At the HSE06 level, substitutional Cl on the F site (next to 1 Mg and 2 Mn) in MgMnF4 (P21/c) (1 of 24 replaced) shows an a of 5.773 Å, a unit cell dimension b of 4.860 Å, a lattice constant c of 5.735 Å, a mean dopant–neighbour distance over the 3 closest atoms of 2.347 Å and a ΔV_atom/V_atom of 2.929 %.
According to r2SCAN, Co substituting for Al in NbRu2Al (Fm-3m) (1 in 8) has a near-Fermi-level density of states (DOS, window half-width ≈ 0.4 eV) of 0.276 states/eV per atom, a near-E_F spin polarization of 0.19 %, a net spin magnetic moment per cell of 2.704 μ_B and a largest local spin magnetic moment μ_spin of 2.244 μ_B.
At the r2SCAN level, a neutral missing Pt atom (site 2 of 3) in Mg2Pt5Sb (Pbam) (periodic cell with 32 atoms) shows a mean outward NN displacement Δr around the defect of -0.048 Å and a largest host-atom relaxation distance of 0.286 Å.
At the HSE06 level, a neutral O interstitial in LaZnAl (Pnma) (24-atom cell, from the pure elements) (remark: doubtful: it includes the strain energy of another functional's geometry) shows an energy of formation of -4.06 eV.